1. Pb3Bi2S6 in P-1, neutral S-site vacancy (site 1 of 7), 44-atom supercell, referenced to the pure elements: DFT (PBEsol) energy of formation 2.02 eV
2. Sr2Ir4GeSb3 in P-4m2, neutral Ge-on-Ir antisite (site 3 of 3), 30-atom cell, from the pure elements: SOGGA (remark: doubtful: it includes the strain energy of another functional's geometry) energy of formation 0.58 eV
3. NbMo11Al4 in Amm2, neutral Mo vacancy (site 5 of 6), 32-atom cell, from the pure elements: rev-vdW-DF2 (remark: doubtful: it includes the strain energy of another functional's geometry) energy of formation 3.65 eV
4. TiNb2Al9 in Fmmm, neutral O interstitial, 36-atom cell, from the pure elements: MACE-MPA-0 (machine-learned potential) energy of formation -2.41 eV
5. InGa2Te4 in I-4, neutral Ga-site vacancy, 35-atom supercell, referenced to the pure elements: AM05 (remark: doubtful: it includes the strain energy of another functional's geometry) energy of formation -1.02 eV
6. Hg6SeTe5 in P2, neutral Te vacancy (site 1 of 3), 24-atom cell, from the pure elements: DFT (PBEsol) energy of formation 1.00 eV
7. YCu4Ga in Cmmm, neutral Y-site vacancy, 36-atom supercell, referenced to the pure elements: PET-OMAD-S (machine-learned potential) energy of formation 3.50 eV
8. SrAlNbO5 in C2/c, neutral Al-site vacancy, 32-atom supercell, referenced to the pure elements: PET-OMat-S (machine-learned potential) energy of formation 11.36 eV
9. Na2CdMnCl6 in R3, neutral Mn self-interstitial, 30-atom supercell, referenced to the pure elements: PET-OMat-S (machine-learned potential) energy of formation 1.59 eV
10. ZnCN2 in R-3m, neutral F interstitial, 32-atom cell, from the pure elements: DFT (PBEsol) (remark: doubtful) energy of formation 0.61 eV
11. ZnIr2Sn2 in P-3m1, neutral C at an interstitial site, 30-atom supercell, referenced to the pure elements: DFT-LDA (remark: doubtful: it includes the strain energy of another functional's geometry) energy of formation 2.29 eV
12. MnFe3Co3Pt in P4mm, neutral Fe antisite on the Pt site, 32-atom supercell, referenced to the pure elements: r2SCAN meta-GGA (remark: not the ground state; doubtful: it includes the strain energy of another functional's geometry) energy of formation 1.16 eV
13. SnGeSe2 in P2_1/c, neutral Ge antisite on the Se site (next to 2 Ge and 1 Sn), 32-atom supercell, referenced to the pure elements: SevenNet-0 (machine-learned potential) (remark: doubtful: it includes the strain energy of another functional's geometry) energy of formation 1.38 eV
14. Zr3Ti2Pt3 in P63/mcm, neutral Zr interstitial, 32-atom cell, from the pure elements: HSE06 hybrid DFT (remark: doubtful: it includes the strain energy of another functional's geometry) energy of formation 3.18 eV
15. GaAl6BN8 in F-43m, neutral B-on-N antisite (next to 1 B), 32-atom cell, from the pure elements: DFT (PBEsol) energy of formation 5.75 eV
16. Zr3Nb4N7 in Cm, neutral Zr vacancy (site 3 of 3), 42-atom cell, from the pure elements: PET-OMAD-S (machine-learned potential) energy of formation 1.98 eV
17. ScSbTe in I4/mmm, neutral Sb-site vacancy, 30-atom supercell, referenced to the pure elements: HSE06 hybrid DFT (remark: doubtful: it includes the strain energy of another functional's geometry) energy of formation -0.28 eV
18. LaSc2BiO6 in Pmm2, neutral O vacancy (next to 2 Bi and 2 Sc), 30-atom cell, from the pure elements: r2SCAN meta-GGA energy of formation 4.34 eV
19. Ag3Zn3Al in P63/m, neutral Zn-on-Al antisite, 28-atom cell, from the pure elements: r2SCAN+SOC (remark: doubtful: it includes the strain energy of another functional's geometry) energy of formation 0.01 eV
20. Fe7GaN2 in Fm-3m, neutral Fe-site vacancy (12-fold site), 40-atom supercell, referenced to the pure elements: r2SCAN meta-GGA energy of formation 1.05 eV
21. RuCuCo2Al4 in I4/mmm, neutral Ru vacancy, 32-atom cell, from the pure elements: HSE06 hybrid DFT (remark: doubtful: it includes the strain energy of another functional's geometry) energy of formation 1.77 eV
22. HfRhGe in P31m, neutral Ge-site vacancy (next to 3 Hf and 6 Rh), 27-atom supercell, referenced to the pure elements: r2SCAN meta-GGA energy of formation 1.65 eV
23. Cs2TcBr4I2 in I4/mmm, neutral Cs-site vacancy, 36-atom supercell, referenced to the pure elements: DFT (PBEsol) (remark: doubtful: a missing or small moment may come from starting with too little spin, or none) energy of formation 3.52 eV
24. HfPt5Al in P4/mmm, neutral Hf antisite on the Al site, 28-atom supercell, referenced to the pure elements: HSE06 hybrid DFT (remark: doubtful: it includes the strain energy of another functional's geometry) energy of formation 1.22 eV